{"compound": "AcGaAlH", "space_group": "P3m1", "method": "r2SCAN", "electric field gradient (EFG) V_zz at actinium nuclei [×10²¹ V/m²]": 8.60, "Ac-site field-gradient asymmetry parameter": 0.00, "electric field gradient (EFG) V_zz at gallium nuclei [×10²¹ V/m²]": 0.11, "Ga-site field-gradient asymmetry parameter": 0.00, "modulus of the gallium nuclear quadrupole coupling e²Qq/h [MHz]": 0.454, "highest ν_NQR(Ga) [MHz]": 0.227}
{"compound": "triclinic C16H24CoN2O14S2", "space_group": "No. 2", "method": "r²SCAN+rVV10", "net magnetization [μB per atom]": 0.05}
{"compound": "monoclinic MnNiAs6", "space_group": "No. 12", "method": "r2SCAN", "avg. Bader vol. (Mn) [Å^3]": 11.3, "avg. Bader vol. (Ni) [Å^3]": 12.1, "avg. Bader vol. (As) [Å^3]": 20.9}
{"compound": "triclinic Mn3GeS7", "space_group": "No. 1", "method": "r²SCAN+rVV10", "effective mass of electrons [mₑ]": 0.86}
{"compound": "V2CrRu", "space_group": "P4/mmm", "method": "r2SCAN", "modulus of the chromium nuclear quadrupole coupling e²Qq/h [MHz]": 5.23, "highest ν_NQR(Cr) [MHz]": 2.62, "electric field gradient (EFG) V_zz at ruthenium nuclei [×10²¹ V/m²]": -1.38, "Ru-site field-gradient asymmetry parameter": 0.00, "modulus of the ruthenium nuclear quadrupole coupling e²Qq/h [MHz]": 15.3, "highest ν_NQR(Ru) [MHz]": 4.60}
{"compound": "tetragonal La2MgZn3Ge4", "space_group": "No. 115", "method": "r2SCAN", "average QTAIM charge of La [e]": 1.50, "average QTAIM charge of Mg [e]": 1.54, "average QTAIM charge of Zn [e]": 0.02, "average QTAIM charge of Ge [e]": -1.15}
{"compound": "orthorhombic Cs2MgGeS4", "space_group": "No. 70", "method": "r²SCAN+rVV10", "average volume per atom [A^3/atom]": 31.2}
{"compound": "orthorhombic YCo2Zn5", "space_group": "No. 71", "method": "r2SCAN", "shear modulus G [GPa]": 38.7, "Young's modulus [GPa]": 102, "Poisson's ratio": 0.31, "crystal density [g/cm3]": 7.04, "incompressibility K [GPa]": 89.2, "universal anisotropy": 0.38}
{"compound": "rhombohedral Ca2Ir3Sn", "space_group": "No. 166", "method": "r2SCAN", "resistivity–mean free path product along the worst axis [×10⁻¹⁶ Ω m²]": 16.9}
{"compound": "monoclinic MgPd2Cu2", "space_group": "No. 12", "method": "r2SCAN", "D(E_F) [per eV per atom]": 0.34}
{"compound": "hexagonal Sr2Zn6Ge3", "space_group": "No. 189", "method": "r2SCAN", "450 nm reflectance [%]": 57, "550 nm reflectance [%]": 52, "633 nm reflectance [%]": 48, "650 nm reflectance [%]": 47}
{"compound": "Ca5LaIn4", "space_group": "P4/mmm", "method": "r2SCAN", "La 5d orbital occupancy per atom": 2.5, "centre of gravity of the occupied La 5d states with respect to the Fermi energy [eV]": -0.65, "La 4f orbital occupancy per atom": 0.1, "centre of gravity of the occupied La 4f states with respect to the Fermi energy [eV]": -0.40, "In 5s orbital occupancy per atom": 1.6, "centre of gravity of the occupied In 5s states with respect to the Fermi energy [eV]": -5.26}